First-principles data

[HSE06 hybrid DFT] C3Cr2Y2 (010) (C2/m, monoclinic), 8.4 Å slab: computed band gap = 0.00 eV
[DFT-LDA] CdMg5S6 (010) (C2/m, monoclinic), 11.1 Å slab: valence band maximum below the vacuum level = 5.21 eV
[HSE06 hybrid DFT] Ba2Ga4Pd3Sn (C222, orthorhombic): mean density of states in a window of roughly ±0.4 eV centred on EF = 0.443 states/eV per atom
[HISS+SOC] InSnI3 (C2/m), (001) surface, 11.6 Å film: computed lowest direct bandgap = 2.284 eV
[HSE06 hybrid DFT] CuS2Y (11-20) (P3m1, trigonal), 3.9 Å slab: computed lowest direct bandgap = 3.153 eV
[SevenNet-0 (machine-learned potential)] KYIn2I6 (R3), neutral In vacancy (site 2 of 2), 30-atom cell, from the pure elements: E_f = 0.14 eV
[DFT-LDA] Ti4Si5Ge3 (Cm) (remark: doubtful: the average over energy may be far from the value at the Fermi level itself, and can even change the other way): mean density of states in a window of roughly ±0.4 eV centred on EF = 0.319 states/eV per atom
[HSE06 hybrid DFT] M-YTaO4 (C2/c), C substituting for O (3-fold site), 12.5% C (remark: doubtful: two programs disagree under PBEsol): largest local spin magnetic moment μ_spin = 1.071 μB
[HSE06 hybrid DFT] Cu6PdPt (P4/mmm, tetragonal), neutral Pd_Cu (next to 8 Cu, 2 Pd and 2 Pt), 32 atoms/cell: mean density of states in a window of roughly ±0.4 eV centred on EF = 0.264 states/eV per atom
[r2SCAN meta-GGA] ordered Ba0.5Sr0.5AgSb (P-3m1, trigonal): a = 4.822 Å, lattice constant c = 8.983 Å
[r2SCAN+rVV10] ordered In0.75Ga0.25Se0.5S0.5 (Pm, monoclinic), As_S (site 1 of 4), 1 of 8 replaced: ΔE_sub = 1.86 eV
[r2SCAN meta-GGA] RbAlS2 (C2), neutral S vacancy (4-fold site), 32-atom cell, from the pure elements (remark: doubtful: it includes the strain energy of another functional's geometry): E_f = 3.77 eV